Simulation summary

According to SevenNet-0+D3(BJ) (machine-learned potential), Zn2HfSnO6 (R3) has an enthalpy of formation of -2.1 eV/atom.
According to GGA-PBEsol, HfGeO4 (I41/amd) has an elastic stiffness coefficient c13 of 143.9 GPa, an elastic stiffness coefficient c33 of 463.9 GPa, an elastic stiffness coefficient c44 of 92.22 GPa, a ν (Hill average) of 0.315, a longitudinal acoustic velocity (polycrystalline average) of 6.686 km/s and a transverse acoustic velocity vT in polycrystalline form of 3.475 km/s.
According to DD-RSH-CAM, monoclinic Cl4In2RbTl (P2/m, No. 10) has a calculated band-gap energy of 3.7 eV.
At the r²SCAN level, tetragonal Hf2PdW (P4/mmm, No. 123) (under uniaxial strain of +3% in the [110] direction) shows an electronic density of states near the Fermi level (within about 0.2 eV) of 0.670 states/eV per atom, a Fermi-surface average of vF of 4.446 10⁵ m/s, a strain energy of 9.136 meV/atom and an applied uniaxial stress (σ > 0 for tension) of 5.277 GPa.
According to GGA-PBEsol, tetragonal AlCuMo (P4/nmm, No. 129) has an electronic density of states near the Fermi level (within about 0.2 eV) of 0.395 states/eV per atom, a Voigt–Reuss–Hill shear modulus of 84.61 GPa, a VRH Young's modulus of 217.7 GPa, an elastic stiffness coefficient c11 of 263.6 GPa, an elastic stiffness coefficient c12 of 113.3 GPa and an elastic stiffness coefficient c13 of 126.7 GPa.
According to GGA-PBEsol, orthorhombic Cu2GeTe3 (Imm2, No. 44) has a lowest optical phonon frequency at Γ (imaginary shown as negative) of 46.13 cm⁻¹.
At the DD-RSH-CAM level, tetragonal Cs2F5OSb (I4mm, No. 107) shows a calculated band-gap energy of 8.8 eV.
According to PET-OMAD-S (machine-learned potential), rhombohedral Cl6InLaLiNa (R3, No. 146) has a volume per atom of 27 Å³/atom.
According to HSE, In4GaAs4Sb (R3m) (remark: doubtful: the gap is so narrow that the bands may be inverted) has an electron effective mass m* of 0.02 m0.
According to HSE, monoclinic AsGa3InSb3 (Cm, No. 8) (pressurized to 1.5 GPa) has a calculated band-gap energy of 0.0 eV.
At the GGA-PBEsol level, Ta5W (P-3m1) (at 4 GPa) shows a lowest optical phonon frequency at Γ (imaginary shown as negative) of 106.9 cm⁻¹.
According to mBEEF, orthorhombic HgTe3Zn2 (I212121, No. 24) has a calculated band-gap energy of 0.0 eV.
According to r²SCAN, hexagonal AgCu (P-6m2, No. 187) (with the lattice vectors of PdAg) has an in-plane ρλ product of 7.713 10⁻¹⁶ Ω m² and a (ρλ)_c of 9.111 10⁻¹⁶ Ω m².
At the r²SCAN+SOC level, VZn2Al (P4/mmm) shows a volume per atom of 14 Å³/atom.
At the LDA level, tetragonal AsCaNi2Si (I4mm, No. 107) shows an electronic density of states near the Fermi level (within about 0.2 eV) of 0.608 states/eV per atom.
At the HSE level, tetragonal B2IrNiSr (I-4m2, No. 119) shows a calculated band-gap energy of 0.0 eV.
According to HSE, Na3SbS2Se2 (Fmm2) has a lowest optical phonon frequency at Γ (imaginary shown as negative) of 40.02 cm⁻¹.
According to r²SCAN, tetragonal AlGa2InP4 (P-4m2, No. 115) (+0.5% isotropic strain within the (001) plane) has a volume per atom of 22 Å³/atom.
According to rVV10, LiReCl6 (C2/m) has a ρ of 3.658 g/cm³, a mean nearest-neighbor separation of 2.358 Å, an a-axis lattice constant of 6.174 Å, a cell parameter along the b axis of 10.49 Å, a lattice parameter c of 6.083 Å and a cell angle beta (conventional cell) of 110.7 deg.
According to GGA-PBEsol, tetragonal GeO8Ti2Zr (I-4, No. 82) (remark: without LO-TO splitting) has a maximum zone-center phonon frequency (no LO-TO splitting) of 761 cm⁻¹.
According to HSE03, Zr3CdC (Pm-3m) has a volume per atom of 19 Å³/atom.
According to r²SCAN, trigonal HgMg3Mn2Se6 (P3m1, No. 156) (remark: not the ground state) has a lowest optical phonon frequency at Γ (imaginary shown as negative) of 20.78 cm⁻¹.
According to LDA, beta-O5V2 (under uniaxial strain of +1.2% in the [100] direction) has a strain energy of 0.805 meV/atom and an applied uniaxial stress (σ > 0 for tension) of 2.329 GPa.
At the MACE-MPA-0+D3(BJ) (machine-learned potential) level, AgNCO (Cmcm) (+2% biaxial strain in the (100) plane) (remark: doubtful: it relaxed to a cell whose proportions differ from the given one's by over 8%) shows a volume per atom of 16 Å³/atom.